A neutral Hf-on-Pt antisite defect (Hf_Pt) in trigonal HfTiPtS₆ (P3m1) (36-atom supercell, elemental reference states) was studied in r²SCAN+D3(BJ), where its formation energy equals -3.22 eV.

Within OFR2, neutral H at an interstitial site (Hᵢ) in rhombohedral ScInTe₂ (R3m) (periodic cell with 28 atoms) is found to have a density of states within about 0.4 eV of the Fermi level of 0.124 states/eV per atom.

Within HISS, trigonal ZrNbTe₄ (P3̄m1) is found to have a density of states within about 0.4 eV of the Fermi level of 0.368 states/eV per atom.

Within HSEsol, the (100) surface of Ga5N2P3 (Imm2) (7.1 Å film) is found to have an ionization potential of 5.99 eV.

scheelite-type RbO₄I was studied in GGA-PBEsol (remark: doubtful: two programs disagree under PBEsol), where its formation energy equals -0.62 eV/atom.

Within GGA-PBEsol, orthorhombic VW₃N₄ (Imm2) is found to have an elastic Debye temperature of 609.6 K.

Within r²SCAN, a Ti substitutional on Zr (Ti_Zr) (next to 10 Ge) in monoclinic Zr₄GaGe₇ (C2) (substitution level 1/16) is found to have a density of states within about 0.4 eV of the Fermi level of 0.230 states/eV per atom.

tetragonal Hg₄Pd₅ (I4/mmm) was studied in r²SCAN, where its density of states within about 0.4 eV of the Fermi level equals 0.421 states/eV per atom.

The (001) surface of Ta2Ru (I4/mmm) (9.7 Å film) was studied in HISS+SOC, where its work function equals 4.25 eV.

The (010) surface of KHg2AlS4 (I222) (11.2 Å film) was studied in GGA-PBEsol, where its electron affinity equals 4.30 eV.

orthorhombic ScHfGe₄ (0 1 0) (Amm2) (5.7 Å thick film) was studied in r²SCAN (remark: doubtful: the cells may differ in a second way, such as a distortion that only some of them made, so their differences needn't come from the stated change), where its density of states within about 0.2 eV of the Fermi level equals 0.689 states/eV per atom.

An In substitutional on Ti (In_Ti) in Cr3Si-type Ti₃Pt (substitution level 1/24) was studied in HSE, where its substitution energy equals 0.39 eV.

rhombohedral YRh₂PdGa₄ (112̄0) (R3̄m) (6.3 Å thick film) was studied in GGA-PBEsol, where its work function equals 4.38 eV.

Fe4RhPt (F-43m) was studied in revTPSS, where its density of states within about 0.4 eV of the Fermi level equals 0.963 states/eV per atom, its spin polarisation near the Fermi level equals 8.09 % and its largest spin moment on one atom equals 2.538 μB.

A (11-20) film of Rh2CoAl (about 8 Å thick) was studied in GGA-PBEsol, where its work function equals 4.50 eV.

Within r²SCAN, tetragonal SrLa₂Ag (1 1 0) (P4mm) (5.3 Å thick film) is found to have a work function of 2.53 eV.

Within HSE, the (110) surface of HfZrMoZn (P4mm) (7.1 Å film) is found to have a theoretical band gap of 0.00 eV.

Within r²SCAN, a Co substitutional on Pt (Co_Pt) in monoclinic FePtSb₆ (C2/m) (substitution level 1/4) is found to have a lattice constant a of 13.03 Å, a lattice constant b of 9.207 Å, a lattice constant c of 9.211 Å, a mean distance from the doped site to its 6 nearest neighbours of 2.551 Å and a change in volume per atom of -0.929 %.

The (001) surface of Ta2WO6 (P42/mnm) (4.2 Å film) was studied in GGA-PBEsol, where its density of states within about 0.2 eV of the Fermi level equals 0.683 states/eV per atom.

The (10-10) surface of TaV2 (P63/mmc) (8.7 Å film) was studied in GGA-PBEsol, where its surface energy equals 3.02 J/m2.

Within GGA-PBEsol, monoclinic Ba₂SnTe₃ (C2/c) is found to have a volume of 39.0 Å³/atom.

tetragonal ordered MgIn₀.₇₅Ga₀.₂₅ (1 1 0) (P4/mmm) (4.5 Å thick film) was studied in r²SCAN, where its mean distance to the nearest neighbour equals 3.023 Å, its distance between the film's outermost nuclei equals 2.304 Å and its shortest distance between two atoms equals 2.833 Å.

Ti substituting for Al (site 2 of 2) in In3AlAs4 (Cm) (1 in 6) was studied in LDA (remark: doubtful: it includes the strain energy of another functional's geometry), where its substitution energy equals 0.84 eV.

Ca3SeC3 (P-6m2) was studied in sX-LDA, where its theoretical smallest direct gap equals 2.183 eV.

monoclinic ordered YAuSi₀.₂₅Ge₀.₇₅ (Cm) was studied in GGA-PBEsol, where its bulk modulus equals 106 GPa.

orthorhombic Zr₃Ir₂NiZnAl₂ (0 1 0) (Amm2) (12.2 Å thick film) was studied in r²SCAN, where its density of states within about 0.2 eV of the Fermi level equals 0.634 states/eV per atom.

Within HSE, a (001) film of Au4Ag3In2 (about 8 Å thick (on the ordered crystal's own axes), with Cu for the outermost Ag) (remark: doubtful) is found to have a work function of 4.18 eV.

Si3CGe2 (Cm) was studied in GFN1-xTB (tight binding), where its density of states within about 0.4 eV of the Fermi level equals 0.060 states/eV per atom.

A Pd substitutional on Ru (Pd_Ru) in tetragonal SrRu₂P₂ (I4/mmm) (substitution level 1/10) was studied in HSE, where its density of states within about 0.4 eV of the Fermi level equals 0.234 states/eV per atom.

Within HSE, a neutral Al vacancy (site 2 of 4) in Al3P2As (P-4m2) (48-atom cell) is found to have a theoretical gap between filled and empty levels of 0.000 eV.

orthorhombic ordered Si₀.₅Ge₀.₅O₂ (C222₁) was studied in r²SCAN, where its electron effective mass equals 0.51 m_e.

Within r²SCAN, orthorhombic CaNiGa₄ (0 0 1) (Pmma) (13.6 Å thick film) is found to have a work function of 3.23 eV.